Computed values

formula	system	functional	remark	I 3d5/2 binding energy (referenced to the vacuum level of the adsorbate-free surface, calibrated to one measured line) [eV]
pristine (-111) facet of m-HfO<sub>2</sub>	I atom (bonded to 2 Hf of the surface) of reacted TiI4 (split into I3Ti (on Hf and O) and I (on Hf)), adsorbate coverage of 0.76 per nm²	PBEsol ΔSCF on r2SCAN+rVV10 geometries	its lab check passed, but had no case like this; other products may be lower	624.13